AgCu$_{7}$ (Cmmm), In dopant on an Ag site (In$_{\mathrm{Ag}}$), site fraction 1/4 / BEEF-vdW / mean density of states in a window of roughly ±0.4 eV centred on E$_{F}$ 0.290 states/eV per atom
Ag$_{2}$In (P$\bar{6}$m2), Al dopant on an In site (Al$_{\mathrm{In}}$) (site 1 of 3), site fraction 1/16 / r2SCAN meta-GGA (remark: doubtful) / mean density of states in a window of roughly ±0.4 eV centred on E$_{F}$ 0.244 states/eV per atom
rock-salt CrN, F dopant on a N site (F$_{\mathrm{N}}$), site fraction 1/16 / r2SCAN meta-GGA (remark: not the ground state) / mean density of states in a window of roughly ±0.4 eV centred on E$_{F}$ 0.266 states/eV per atom / electron spin polarization in an energy window around E$_{F}$ 43.91 % / total magnetic moment per cell 47.35 μ_B / largest single-site spin moment (m$_{max}$) 2.655 μ_B
Rh$_{2}$Pd$_{7}$ (P$\bar{3}$1m), neutral antisite Pd on the Rh sublattice (Pd$_{\mathrm{Rh}}$), 27-atom host supercell / HISS / mean density of states in a window of roughly ±0.4 eV centred on E$_{F}$ 1.096 states/eV per atom
Ag$_{14}$GaSn (Amm2), neutral Ag self-interstitial (Ag$_{\mathrm{i}}$), 32-atom host supercell / r2SCAN meta-GGA / mean density of states in a window of roughly ±0.4 eV centred on E$_{F}$ 0.241 states/eV per atom
Y$_{8}$Si$_{5}$As (I$\bar{4}$), neutral antisite As on the Si sublattice (As$_{\mathrm{Si}}$) (site 1 of 2), 28-atom host supercell / OFR2 / mean density of states in a window of roughly ±0.4 eV centred on E$_{F}$ 0.653 states/eV per atom
NbMo$_{3}$Se$_{4}$Te$_{4}$ (P3m1) / rVV10 / mean density of states in a window of roughly ±0.4 eV centred on E$_{F}$ 0.362 states/eV per atom
CaYPt$_{2}$ (P4/mmm), neutral missing Pt atom (V$_{\mathrm{Pt}}$), 32-atom host supercell / BEEF-vdW / mean density of states in a window of roughly ±0.4 eV centred on E$_{F}$ 0.457 states/eV per atom
MgCo (Fd$\bar{3}$m), neutral N at an interstitial site (N$_{\mathrm{i}}$), 24-atom host supercell / EV93 / mean density of states in a window of roughly ±0.4 eV centred on E$_{F}$ 0.885 states/eV per atom / electron spin polarization in an energy window around E$_{F}$ -56.47 % / largest single-site spin moment (m$_{max}$) 1.678 μ_B
Ti$_{4}$TaRu$_{3}$Cu$_{2}$ (Cm) / GGA-PBEsol / mean density of states in a window of roughly ±0.4 eV centred on E$_{F}$ 0.683 states/eV per atom
W$_{2}$Mo$_{2}$GeSi$_{7}$ (P4mm), neutral antisite W on the Mo sublattice (W$_{\mathrm{Mo}}$) (next to 1 Ge and 9 Si), 48-atom host supercell / r2SCAN meta-GGA / mean density of states in a window of roughly ±0.4 eV centred on E$_{F}$ 0.114 states/eV per atom
Mg$_{8}$ScPt$_{6}$ (R$\bar{3}$) / HSE06 hybrid DFT / mean density of states in a window of roughly ±0.4 eV centred on E$_{F}$ 0.325 states/eV per atom
ordered Ta$_{0.5}$Nb$_{0.5}$Ni (Imma) / GGA-PBEsol / mean density of states in a window of roughly ±0.4 eV centred on E$_{F}$ 0.629 states/eV per atom / G$_{H}$ 76.22 GPa / aggregate Young's modulus Y (VRH) 205.0 GPa / highest zone-center phonon frequency of the computed cell 240.5 cm-1 / formation energy referenced to the P4/nmm phases of TaNi and NbNi 0.494 meV per atom / Poisson's ratio (Hill) 0.345
Li4Pt3Si (R32), As substituting for Si, 1 in 4 / GGA-PBEsol / mean density of states in a window of roughly ±0.4 eV centred on E$_{F}$ 0.260 states/eV per atom
Sc2Pt4AlGe (Amm2), Ir substituting for Pt (next to 1 Al, 2 Ge, 4 Pt and 4 Sc), 1 in 12 / SOGGA / mean density of states in a window of roughly ±0.4 eV centred on E$_{F}$ 0.348 states/eV per atom
Sr5Pb3F (Fmmm), Sb substituting for Pb (9-fold site), 1 in 12 / GGA-PBEsol / mean density of states in a window of roughly ±0.4 eV centred on E$_{F}$ 0.531 states/eV per atom
Sr$_{3}$ScIn$_{12}$ (P4/mmm), neutral missing Sr atom (V$_{\mathrm{Sr}}$) (site 1 of 2), 32-atom host supercell / r2SCAN+D3(BJ)-ATM / mean density of states in a window of roughly ±0.4 eV centred on E$_{F}$ 0.482 states/eV per atom
ScHf$_{2}$ZrN$_{4}$ (P2/m), neutral missing Hf atom (V$_{\mathrm{Hf}}$) (site 1 of 2), 32-atom host supercell / GGA-PBEsol / mean density of states in a window of roughly ±0.4 eV centred on E$_{F}$ 0.231 states/eV per atom
UAuCu$_{4}$ (F$\bar{4}$3m) / HISS (remark: not the ground state) / mean density of states in a window of roughly ±0.4 eV centred on E$_{F}$ 0.590 states/eV per atom / electron spin polarization in an energy window around E$_{F}$ 79.26 % / largest single-site spin moment (m$_{max}$) 1.177 μ_B
Ti$_{2}$Ni$_{3}$Cu (P$\bar{3}$m1), neutral antisite Ni on the Ti sublattice (Ni$_{\mathrm{Ti}}$), 36-atom host supercell / AM05 (remark: doubtful: a reported test of magnetic order or of stability may not show what is said of it) / mean density of states in a window of roughly ±0.4 eV centred on E$_{F}$ 0.825 states/eV per atom
GeSi$_{6}$C (Pmm2), neutral missing Si atom (V$_{\mathrm{Si}}$) (site 4 of 6), 32-atom host supercell / EV93 / mean density of states in a window of roughly ±0.4 eV centred on E$_{F}$ 0.115 states/eV per atom
Pt$_{2}$B (P6$_{3}$/mmc), Pb dopant on a Pt site (Pb$_{\mathrm{Pt}}$), site fraction 1/16 / LAK / mean density of states in a window of roughly ±0.4 eV centred on E$_{F}$ 0.364 states/eV per atom
NbCr (Pm$\bar{3}$m), neutral missing Cr atom (V$_{\mathrm{Cr}}$), 32-atom host supercell / HSE06 hybrid DFT / mean density of states in a window of roughly ±0.4 eV centred on E$_{F}$ 0.867 states/eV per atom
In$_{11}$SnSe$_{12}$ (Cm) / rMS-RPBEl / mean density of states in a window of roughly ±0.4 eV centred on E$_{F}$ 0.167 states/eV per atom
famatinite Cu3SbS4 (I-42m), Ni substituting for Cu (site 1 of 2), 1 in 12 / DFT-LDA / mean density of states in a window of roughly ±0.4 eV centred on E$_{F}$ 0.382 states/eV per atom
CaNbSi$_{2}$O$_{7}$ (C2), neutral H at an interstitial site (H$_{\mathrm{i}}$), 33-atom host supercell / r2SCAN meta-GGA / mean density of states in a window of roughly ±0.4 eV centred on E$_{F}$ 0.426 states/eV per atom
MgTiGa2 (P4/mmm), neutral Ti vacancy, 32-atom cell / HSE06 hybrid DFT / mean density of states in a window of roughly ±0.4 eV centred on E$_{F}$ 0.327 states/eV per atom
Zr2TaWC4 (P2/m) / r2SCAN meta-GGA / mean density of states in a window of roughly ±0.4 eV centred on E$_{F}$ 0.290 states/eV per atom
YNi$_{3}$AlB (P6/mmm), neutral missing Y atom (V$_{\mathrm{Y}}$) (next to 6 Al, 12 Ni and 2 Y), 36-atom host supercell / HSE06 hybrid DFT / mean density of states in a window of roughly ±0.4 eV centred on E$_{F}$ 0.405 states/eV per atom
WPt$_{8}$ (I4/mmm), Ag dopant on a Pt site (Ag$_{\mathrm{Pt}}$) (next to 10 Pt and 2 W), site fraction 1/24 / HSE06 hybrid DFT / mean density of states in a window of roughly ±0.4 eV centred on E$_{F}$ 0.565 states/eV per atom
CaPt3B (P-31m), neutral Ar interstitial, 30-atom cell / GGA-PBEsol / mean density of states in a window of roughly ±0.4 eV centred on E$_{F}$ 0.297 states/eV per atom
Ti$_{2}$C (Pnma) / r2SCAN+D3(BJ)-ATM / mean density of states in a window of roughly ±0.4 eV centred on E$_{F}$ 0.637 states/eV per atom